Simulation summary

Crystal & Space group & Case & Method & Remark & Result & measured \\
\hline
In2HfO5 & Cmcm & - & HISS+SOC & - & electron effective mass m* 0.37 m0 & - \\
Cu3Au-type VIr3 & - & point defect Li_V, 1/8 substitution & PBEsol & - & energy of substitution 1.51 eV & - \\
orthorhombic MgCuSnS4 & Imma, orthorhombic & point defect V_S[0] (next to 1 Cu, 2 Mg and 1 Sn), relative to the pure elements, supercell of 28 atoms & MACE-MPA-0 (machine-learned potential) & - & E_form -0.16 eV & - \\
zinc telluride (ZnTe) & - & point defect S_Te, 12.5% S doping & DD-RSH-CAM & - & calculated widest DOS gap near the Fermi level EF 1.875 eV; calculated electronic gap between occupied and empty levels 1.875 eV & undoped ZnTe (zincblende, F-43m): band gap = 2.28 eV (300 K) \\
triclinic Pb2AuI7 & P-1, triclinic & - & PBEsol & without LO-TO splitting & highest optical phonon frequency at Γ 187 cm-1 & - \\
tetragonal CaV2Ga4 & I4/mmm, tetragonal & - & PET-OMAD-S (machine-learned potential) & without LO-TO splitting & highest optical phonon frequency at Γ 265 cm-1 & - \\
Nb5Te4 & I4/m & Mn substituting for Nb (7-fold site), 1 in 15 & vdW-DF2 & - & DOS within ~0.4 eV of EF 0.564 states/eV per atom; spin polarization near the Fermi level -0.92 %; M_tot per cell 3.518 Bohr magnetons; largest single-site spin moment (m_max) 3.626 Bohr magnetons & - \\
tetragonal La5Ga4Al (101) & P4/mmm, tetragonal & thickness t = 14.6 Å & HISS & doubtful: it includes the strain energy of another functional's geometry & surface energy per unit area 1.15 J m⁻² & - \\